Simulation summary

MS0 predicts that Co4Ga3Sn in P4/mmm (-0.75% uniaxial strain along [100]) has a near-Fermi-level density of states (DOS, window half-width ≈ 0.2 eV) of 0.396 states/eV per atom.
rev-vdW-DF2 predicts that Mg2ScTiIr2Zn2 in P-4m2 (on the lattice of Mg2TiVIr2Zn2) has a near-Fermi-level density of states (DOS, window half-width ≈ 0.2 eV) of 0.622 states/eV per atom.
WC gives γ-SnCu3 in Fm-3m a near-Fermi-level density of states (DOS, window half-width ≈ 0.2 eV) of 0.210 states/eV per atom and a mean Fermi speed of 12.56 10⁵ m/s.
r2SCAN meta-GGA gives ZnAg3Y4 in P4/mmm a near-Fermi-level density of states (DOS, window half-width ≈ 0.2 eV) of 0.636 states/eV per atom.
rMS-RPBEl predicts that Al4CuIr5 in P4/mmm has a near-Fermi-level density of states (DOS, window half-width ≈ 0.2 eV) of 0.284 states/eV per atom.
DFT (PBEsol) gives Zr2Si3C5 in I-4m2 a near-Fermi-level density of states (DOS, window half-width ≈ 0.2 eV) of 0.113 states/eV per atom.
r2SCAN meta-GGA gives InAg2RhLa4 in R-3m (+3% biaxial strain in the (0001) plane, other dimensions held) a near-Fermi-level density of states (DOS, window half-width ≈ 0.2 eV) of 0.734 states/eV per atom, a strain energy per atom of 17.81 meV/atom and a mean in-plane stress σ∥ (positive = tensile) of 3.320 GPa.
HSEsol gives SnGe3 in P-4m2 a near-Fermi-level density of states (DOS, window half-width ≈ 0.2 eV) of 0.014 states/eV per atom.
DFT (PBEsol) predicts that Pd3TiSi5 in Imm2 has a near-Fermi-level density of states (DOS, window half-width ≈ 0.2 eV) of 0.407 states/eV per atom.
r2SCAN meta-GGA gives La4SnAsTe2 in P2/m a near-Fermi-level density of states (DOS, window half-width ≈ 0.2 eV) of 0.335 states/eV per atom.
r2SCAN meta-GGA predicts that Cu7Pd3 in C2/m (+1.2% uniaxial strain along [001]) has a near-Fermi-level density of states (DOS, window half-width ≈ 0.2 eV) of 0.303 states/eV per atom, a strain energy per atom of 0.955 meV/atom and a uniaxial stress (+ tensile, − compressive) of 1.887 GPa.
rev-vdW-DF2 gives CeHI2 in P63/mmc a near-Fermi-level density of states (DOS, window half-width ≈ 0.2 eV) of 1.617 states/eV per atom, a spin polarization near EF of 100 % and a maximum local spin moment of 0.969 μB.
r2SCAN meta-GGA predicts that Ti2NbAl in P4/mmm has a near-Fermi-level density of states (DOS, window half-width ≈ 0.2 eV) of 0.997 states/eV per atom, a mean Fermi speed of 3.589 10⁵ m/s, a G_VRH of 53.55 GPa, a modulus of elasticity (Hill average) of 140.9 GPa, an elastic stiffness coefficient c11 of 168.6 GPa and an elastic stiffness coefficient c12 of 125.7 GPa.
DFT-LDA predicts that NiTa3W2 in P4/mmm has a near-Fermi-level density of states (DOS, window half-width ≈ 0.2 eV) of 0.918 states/eV per atom.
rev-vdW-DF2 gives Ge3TeSSe4 in P3m1 a near-Fermi-level density of states (DOS, window half-width ≈ 0.2 eV) of 0.406 states/eV per atom.
vdW-DF2 gives ZnSr3 in P4/mmm (+1% biaxial strain in the (001) plane) a near-Fermi-level density of states (DOS, window half-width ≈ 0.2 eV) of 0.986 states/eV per atom, a mean Fermi speed of 3.178 10⁵ m/s, a strain energy per atom of 0.748 meV/atom and a mean in-plane stress σ∥ (positive = tensile) of 0.240 GPa.
r2SCAN+D3(BJ) gives SnHf2S5Te in P3m1 (+4.5% biaxial strain in the (0001) plane, other dimensions held) (remark: doubtful: the average over energy may be far from the value at the Fermi level itself, and can even change the other way) a near-Fermi-level density of states (DOS, window half-width ≈ 0.2 eV) of 0.057 states/eV per atom.
r2SCAN+rVV10 predicts that TcCl6 in P-31m has a near-Fermi-level density of states (DOS, window half-width ≈ 0.2 eV) of 0.476 states/eV per atom, a spin polarization near EF of 99.95 % and a maximum local spin moment of 1.116 μB.
DFT-LDA gives MgPd5Al4 in P4/mmm (-3% biaxial strain in the (100) plane, other dimensions held) a near-Fermi-level density of states (DOS, window half-width ≈ 0.2 eV) of 0.323 states/eV per atom.
r2SCAN meta-GGA gives Al5CoNi4 in P4/mmm (on the lattice of Ni4AgAl5) a near-Fermi-level density of states (DOS, window half-width ≈ 0.2 eV) of 0.458 states/eV per atom.
HSE06 hybrid DFT gives Au7Zr in Fm-3m a near-Fermi-level density of states (DOS, window half-width ≈ 0.2 eV) of 0.475 states/eV per atom.
DFT (PBEsol) gives InRuMn2N in P4/mmm a near-Fermi-level density of states (DOS, window half-width ≈ 0.2 eV) of 0.806 states/eV per atom, a spin polarization near EF of -7.08 %, a maximum local spin moment of 1.578 μB, a MAE (positive for easy axis) of 0.071 meV/atom, a MAE per unit volume (positive for easy-axis anisotropy) of 0.952 MJ/m³ and an orbital moment of the most magnetic element of 0.020 μB.
DFT (PBEsol) predicts that La4PSe3 in I4/mmm (+2.25% biaxial strain in the (001) plane, other dimensions held) has a near-Fermi-level density of states (DOS, window half-width ≈ 0.2 eV) of 0.527 states/eV per atom, a strain energy per atom of 17.00 meV/atom and a mean in-plane stress σ∥ (positive = tensile) of 4.150 GPa.
DFT-LDA predicts that B2 CuTi in Pm-3m has a near-Fermi-level density of states (DOS, window half-width ≈ 0.2 eV) of 1.399 states/eV per atom, a mean Fermi speed of 2.361 10⁵ m/s, a spin polarization near EF of 2.46 % and a maximum local spin moment of 0.441 μB.